{"formula": "rhombohedral intermetallic Ti4Ru", "sg": "R-3m, no. 166", "xc": "PET-OMat-S (machine-learned potential)", "G_VRH [GPa]": 55.27, "Young's modulus (Voigt–Reuss–Hill average) [GPa]": 145.4, "elastic stiffness coefficient c11 [GPa]": 208.5, "elastic stiffness coefficient c12 [GPa]": 99.06, "elastic stiffness coefficient c13 [GPa]": 85.86, "elastic stiffness coefficient c33 [GPa]": 225.4}
{"formula": "tetragonal intermetallic La4Ag3Zn", "sg": "P4/mmm, no. 123", "case": "at 2 GPa", "xc": "PET-OMAD-S (machine-learned potential)", "remark": "doubtful: it relaxed to a cell whose proportions differ from the given one's by over 8%", "V/N [Å³/atom]": 25.1}